monoclinic HfO2(001) hydroxylated to 7.6 bridging OH nm⁻², ordered monolayer of the silanetriol C18H40O3Si (O-H* + R-Si(OH)3 → O-Si(OH)2R* + H2O, R = octadecyl), 3.79 molecules/nm², 1 per cell by rev-vdW-DF2 (remark: this kind of calculation missed its lab check; such tilts were far too large; the silanes aren't cross-linked) → tilt angle of the tails relative to the surface normal 49 deg